Simulation summary

We ran optB88-vdW//rev-vdW-DF2 on CHCHC adsorbed on Ru/Si-terminated CsCl-type RuSi(110) precovered with 14.4 Si per nm² (0.97 nm² cell) (remark: the same calculation in rev-vdW-DF2 missed its lab check on clean surfaces) and found that its E_f (vs. CH₄(g), H₂(g)) is 3.43 eV and its adsorption energy penalty vs. the clean surface (positive = weaker binding) is -0.36 eV.
When Nb incorporated on the Al sublattice in corundum (Al₂O₃) (net magnetization 2 μB (q = 0), 3 μB (q = -1)) is calculated with DD-r2SCAN, the generalized coordinate change ΔQ, charge states 0/-1 is 1.02 amu^½ Å and the largest single-atom relaxation between charge states 0 and -1 is 0.07 angstrom.
We ran r2SCAN on an O atom (of a hydroxyl; neighbours Ga at 1.92 Å (which has 5 O), In at 2.10 Å (5 O); H at 0.971 Å; 0.97 Å from the defect) at interstitial H (charge +1; as a hydroxyl; nearest metals Ga at 2.4 Å, In at 2.6 Å, Ga at 3.1 Å, Ga at 3.2 Å and In at 3.2 Å) in amorphous In-Ga-O with In:Ga = 1:2 (remark: not checked against measurements; a learned potential made the glass; includes a lasting rearrangement of the glass; without the cell's charged background, about 0.2 eV higher per unit of positive charge; with the core hole its sign may differ) and found that its O 1s binding energy shift in the initial-state approximation, relative to the O mean in the pristine film is 0.76 eV and its O 1s binding energy shift without final-state effects, relative to the same atom in the absence of the defect is 1.72 eV.
We ran scalar-relativistic r2SCAN on a pair of neutral La and Pb atoms in vacuum (lowest-lying state found, measured from the free-atom dissociation limit) (remark: not checked against measurements) and found that its interaction energy at a separation of 0.9 Å is 600.6 eV, its interaction energy at a separation of 1 Å is 382.6 eV and its interaction energy at a separation of 1.1 Å is 248.5 eV.
When Au in an interstitial position in zinc-blende InP (+1 charge state, 1 × 10²⁰ defects per cm³, excluding phonon scattering by free carriers) is calculated with HSE06 (partly with r2SCAN force constants) + T-matrix and Boltzmann transport (remark: the same calculation in r2SCAN missed its lab check on dopants that give free carriers; the defect's scattering is probably a little low; rough, as an atom is too loosely held to be harmonic), the kL (T = 300 K, boundary scattering length 20 nm) is 3.19 W/(m K), the kL (T = 300 K, boundary scattering length 100 nm) is 5.82 W/(m K) and the kL (T = 300 K, boundary scattering length 1000 nm) is 9.10 W/(m K).
We ran LDA on r2SCAN+rVV10 geometries on a T-phase (P42/nmc) Hf₀.₅Zr₀.₅O₂ (001) film with 6 layers of metal ions and vacuum on both sides (indexing cell: 3.6 × 3.6 × 5.2 Å, cation order: alternating Hf/Zr planes, HCl coverage: 1 per 26 Å² cell on each face) (remark: not checked against measurements; the film left that phase as it relaxed, and what it became depends on the search; the bare film is only metastable) and found that its average adsorption energy E_ads per HCl molecule, referenced to the clean slab (negative if favourable) is -2.312 eV.
When CHCHCHCHCH* → CHCHCH* + C₂H₂* on Co/Si-terminated CoSi₂(110) is calculated with harmonic transition-state theory on RPBE//rev-vdW-DF2, the log10 of the forward rate coefficient in s⁻¹ at 200 °C is 3.0, the log10 of the forward rate coefficient in s⁻¹ at 300 °C is 4.7, the log10 of the forward rate coefficient in s⁻¹ at 400 °C is 5.9 and the log10 kb (s⁻¹ per site, unit coverages) at 300 °C is -2.7.
When K diffusion via vacancies in trigonal V₂N (P-31m, no. 162) (occupying the V lattice site, associated with a missing V atom) is calculated with optB86b-vdW on r2SCAN geometries (remark: not checked against measurements; activation energies built on it missed their lab check), the in-plane migration barrier, (001) plane is 4.49 eV, the Em (3D), upper bound is 4.59 eV and the E_saddle,max (solute hops) − E_min (solute–vacancy pair) is 4.45 eV.